r²SCAN+U gives monoclinic Ni3GeV4O16 (P2/m) a mass density of 4.35 g/cm³ and an energy above the lowest-energy combination of other phases of 68 meV/atom.
DFT (r2SCAN) gives hexagonal Ta2NbB6 (P6/mmm) a mass density of 10.48 g/cm³, an energy above the lowest-energy combination of other phases of 44 meV/atom, a crystal binding energy relative to isolated atoms of 7.32 eV/atom and a density of states at the Fermi energy of 0.34 per eV per atom.
r²SCAN+rVV10 gives orthorhombic ordered Cs0.5K0.5Al3O2N2 (C222) a mass density of 3.84 g/cm³ and a crystal binding energy relative to isolated atoms of 5.53 eV/atom.
DFT (r2SCAN) predicts that Ba2Ir4Al18H (Amm2) (no spin) has a mass density of 5.41 g/cm³, a crystal binding energy relative to isolated atoms of 4.59 eV/atom and a density of states at the Fermi energy of 0.083 per eV per atom.